| crystal | system | functional | remark | Rh 3d5/2 binding energy (referenced to the Fermi level, calibrated to one measured line) [eV] | ΔBE(Rh 3d5/2) vs. the substrate peak [eV] |
|---|---|---|---|---|---|
| bare Rh(111) | surface Rh atom (bonded to 9 Rh, and to Cl of the adsorbate; level with the adsorbate-free surface's top heavy atom; one of 3 alike) beside the adsorbed product of the step MoO2Cl2 → MoO2Cl* + Cl*, coverage 1.01 per nm² | RPBE ΔSCF on r2SCAN+rVV10 geometries | its lab check passed, but had no case like this; the product may have lower forms | 306.88 | -0.34 |